compound, space group, case, measured, method, remark, result
NaBiHf2O6, R3, "N_O (2-fold site), site fraction 1/18", -, HSE06, -, cell parameter a 5.688 Å; c-axis length 14.40 Å; average bond length at the dopant site (2 nearest neighbors) 2.145 Å; change in average atomic volume 0.028 %
AuCu, R-3m, -, "AuCu (tetra-auricupride, P4/mmm): density 15.03 g/cm³", r²SCAN, -, cell parameter a 2.848 Å; c-axis length 12.68 Å; crystal density 14.57 g/cc; mean nearest-neighbor separation 2.678 Å; separation of the closest pair of atoms 2.678 Å
LiTiSi2O6 pyroxene, -, -, -, r²SCAN, -, cell parameter a 9.817 Å; cell length b 8.608 Å; c-axis length 5.272 Å; crystal density 3.272 g/cc; mean nearest-neighbor separation 1.694 Å; β angle of the conventional unit cell 109.5 degrees
InGaSb2, I-42d, "Zn substituting for In, 1 in 8", -, r²SCAN, -, cell parameter a 6.305 Å; c-axis length 12.62 Å; average bond length at the dopant site (4 nearest neighbors) 2.658 Å; change in average atomic volume -1.567 %
NaBTiO4, I-4, -, -, r²SCAN, -, cell parameter a 4.922 Å; c-axis length 7.281 Å
Ba4SbSe2Br, I4/mmm, "P_Se, site fraction 1/8", -, r²SCAN, -, cell parameter a 6.774 Å; c-axis length 13.64 Å; average bond length at the dopant site (6 nearest neighbors) 3.292 Å; change in average atomic volume -0.582 %
BaLa4FeCu4O13, P4/m, -, -, r²SCAN, -, cell parameter a 8.594 Å; c-axis length 3.912 Å
Mg2Pt3Si, R-3m, -, -, r²SCAN, -, cell parameter a 5.433 Å; c-axis length 11.28 Å; crystal density 11.44 g/cc; mean nearest-neighbor separation 2.569 Å; Mg–neighbour distance averaged over the 16 closest atoms 3.062 Å
W2CoPt4Cu, Pmmm, -, -, r²SCAN, -, cell parameter a 3.839 Å; cell length b 3.843 Å; c-axis length 7.821 Å
MnFe3Ni3, R3m, -, -, PBEsol, doubtful, cell parameter a 2.441 Å; c-axis length 42.28 Å
Fe16Pt15Sb, I4/mmm, -, -, r²SCAN, -, cell parameter a 7.689 Å; c-axis length 15.21 Å
NaBH3, P-1, "Li_Na, site fraction 1/12", -, r²SCAN, -, cell parameter a 4.431 Å; cell length b 4.745 Å; c-axis length 5.479 Å; average bond length at the dopant site (5 nearest neighbors) 2.067 Å; change in average atomic volume -1.752 %